## Cs2Ag2ThS4 (C2/m)
r2SCAN+rVV10 results
band centre from the valence band top (filled shells, Th 5f): -1.59 eV
electrons per atom (filled shells, S 3p): 4.9
band centre from the valence band top (filled shells, S 3p): -2.32 eV